{"compound": "SrMgCdP2", "space_group": "P3m1, no. 156", "method": "r²SCANh", "theoretical direct band gap [eV]": 2.08, "ρ [g/cm³]": 4.05}
{"compound": "Mn3VO6", "space_group": "P1, no. 1", "method": "r²SCAN+U", "theoretical direct band gap [eV]": 0.81}
{"compound": "KLiZnO2", "space_group": "I-4m2, no. 119", "method": "HSE06", "theoretical direct band gap [eV]": 3.93, "ρ [g/cm³]": 3.55, "formation energy with respect to competing phases [meV/atom]": 27}
{"compound": "tantalum pentafluoride (TaF5)", "space_group": "I4/m, no. 87", "method": "r²SCAN+U", "theoretical direct band gap [eV]": 5.76}
{"compound": "CuGe2N3", "space_group": "Cmc21", "method": "HSE06", "theoretical direct band gap [eV]": 1.69}
{"compound": "palladium(II) fluoride (PdF2)", "space_group": "I41/amd, no. 141", "method": "HSE06", "theoretical direct band gap [eV]": 3.64, "ρ [g/cm³]": 5.16, "measured": "PdF2 (phase not stated): density 5.8 g/cm³ (293 K)"}
{"compound": "CsTaB2O6", "space_group": "Pmn21, no. 31", "method": "HSE06", "theoretical direct band gap [eV]": 5.27}
{"compound": "ordered Na0.2Li0.8F", "space_group": "R-3m, no. 166", "method": "HSE06", "theoretical direct band gap [eV]": 10.12}